Calculated properties

amorphous HfO2 on amorphous Al2O3, O atom (bonded to 3 Al at 1.79 to 2.19 Å and 1 Hf at 2.34 Å; 2.4 Å from the defect's centre; 1.5 Å into the amorphous Al2O3 from the interface) at an O vacancy (charge +2; 0.3 Å into the amorphous Al2O3 from the interface) in a stack by PBEsol ΔSCF on HSE06 geometries (remark: atoms' shifts narrowly missed their lab check; one small model of the interface; includes a wider rearrangement of the stack; atoms move off their sites; the defect has rebonded away from its first site; the band offset between the layers probably has the wrong sign) => O 1s core-electron binding energy shift (ΔCEBE), zeroed at the interior average of the amorphous HfO₂ film without the defect 1.48 eV, initial-state contribution to the O 1s core-level shift relative to the mean line position inside defect-free amorphous HfO₂ 0.82 eV, core-hole relaxation contribution to the O 1s chemical shift vs. the defect-free a-HfO₂ interior average 0.66 eV
elementary step cyclo[CH₂CH₂CHCHCH]* → c-C5H6* + H* on Al₃Sc(111) (Al/Sc termination) by harmonic transition-state theory on RPBE//rev-vdW-DF2 => lg(k_fwd/s⁻¹) at 200 °C 7.2, lg(k_fwd/s⁻¹) at 300 °C 8.1, lg(k_fwd/s⁻¹) at 400 °C 8.7, log10 of the reverse reaction rate per site in s⁻¹ at unit coverages and 300 °C 7.6